Task: estimate the r2SCAN+rVV10 + SOC result for Ca substituting for Mo in free-standing monolayer 2H-MoS2 (remark: such values missed their lab check).
Answer: transition level above valence band (+1/0) -0.15 eV, transition level below conduction band (+1/0) 1.88 eV, transition level relative to the vacuum level (+1/0) -6.28 eV, transition level above valence band (0/-1) 0.82 eV, transition level below conduction band (0/-1) 0.91 eV and transition level relative to the vacuum level (0/-1) -5.30 eV

Q: What does DFT-r2SCAN give for a nearest-neighbor P_Ge–Al_Ge pair in hexagonal GeO2 (charge 0, C1 symmetry, local vibrational mode: the 8th highest of 12, in a phonon gap)?
A: The share of the mode's kinetic energy (on an O 1.55 Å from the defect's P, the higher in share of 2 such) is 0.30, the share of the mode's kinetic energy (on an O 1.55 Å from the defect's P, the lower in share of 2 such) is 0.12, the share of the mode's kinetic energy (on an O 1.50 Å from the defect's P) is 0.12, the share of the mode's kinetic energy (on an O 1.56 Å from the defect's P) is 0.12, the share of the mode's kinetic energy (on the defect's P) is 0.09 and the share of the mode's kinetic energy (on an O 1.73 Å from the defect's Al) is 0.02.

Task: estimate the rev-vdW-DF2 result for the reaction AlH3(N(CH3)3)* → AlH2(N(CH3)3)* + H* on Al/Ni-terminated NiAl(110) precovered with 3.0 Me-amd per nm² (1.64 nm² cell, Me-amd: N,N'-dimethylacetamidinate) (remark: this method missed its lab check on clean surfaces' barriers; getting through the layer probably has a higher barrier; it binds differently on the clean surface; the clean surface's cell may differ in width).
Answer: energy of the transition state less that on the clean surface, both relative to the gas 1.56 eV

Task: estimate the DFT-r2SCAN result for As on N's site at the threading mixed (a+c) dislocation in AlN in P63mc (Burgers vector 1/3⟨11-23⟩, line along [0001], glide plane (1-100), lowest core structure found, one defect per 10.0 Å of line).
Answer: distance from As to its nearest atom (in the bulk, charge 0) 2.23 Å, Löwdin charge of As (in the bulk, charge 0) -0.50 e and relaxation volume (in the bulk, charge 0) 17.6 Å³